First-principles data

| crystal | space group | system | method | remark | substitutional energy [eV] |
|---|---|---|---|---|---|
| Y4Cu2ZnGa | R-3m | Ge substituting for Ga, 1 in 4 | DFT-r2SCAN | - | -0.52 |
| Mn2CoAl | F-43m, No. 216 | Sb replacing Co, substitution level 1/8 | SevenNet-l3i5 (machine-learned potential) | - | 2.18 |
| Ag7Al | Fm-3m, No. 225 | Si replacing Al, substitution level 1/4 | DFT-HSE06 | doubtful | 1.08 |
| Nb2S | C2/m | Se substituting for S (site 1 of 2), 1 in 12 | DFT-r2SCAN | - | 0.59 |
| Ba2AlTaO6 | R-3m | Cd substituting for Al (site 1 of 2), 1 in 4 | DFT-HSE06 | doubtful: it includes the strain energy of another functional's geometry | 7.30 |
| CaScCuSe3 | Cmcm, No. 63 | Pb replacing Cu, substitution level 1/6 | DFT-r2SCAN | doubtful | 3.38 |
| InGeTe | R-3m, No. 166 | Pb replacing In, substitution level 1/8 | PBEsol+D3(BJ) | doubtful: it includes the strain energy of another functional's geometry | 0.96 |
| Hf2Ni2Si3 | P21/m, No. 11 | Ge replacing Si (3-fold site), substitution level 1/12 | PET-MAD-S 1.6 (machine-learned potential) | - | 0.53 |
| HfTiS3Se | Cm, No. 8 | Te replacing S (site 6 of 6), substitution level 1/18 | rVV10 | - | 1.28 |
| MgZn2O3 | Amm2, No. 38 | Sn replacing Zn (site 3 of 4), substitution level 1/8 | r²SCAN+rVV10 | - | 2.48 |
| CaMgScIn | F-43m, No. 216 | Li replacing Mg, substitution level 1/8 | DFT-PBEsol | - | 0.06 |
| Pb7S4Se3 | P1, No. 1 | Te replacing Se (site 2 of 3), substitution level 1/6 | DFT-r2SCAN | doubtful: it includes the strain energy of another functional's geometry | 0.70 |
| Mg2Ga | P-62m, No. 189 | Ca replacing Mg (13-fold site), substitution level 1/18 | DFT-PBEsol | - | -0.64 |
| Hf2Nb3C5 | C2/m | Mo substituting for Nb (site 1 of 2), 1 in 9 | DFT-r2SCAN | - | 1.39 |
| Ca2SnSe4 | Pbam, No. 55 | Sb replacing Se (next to 4 Ca and 1 Sn), substitution level 1/16 | DFT-HSE06 | - | 3.14 |
| CuAl2O4 | I41/amd, No. 141 | Cd replacing Cu, substitution level 1/4 | DFT-r2SCAN | doubtful: the cells may differ in a second way, such as a distortion that only some of them made, so their differences needn't come from the stated change | -1.56 |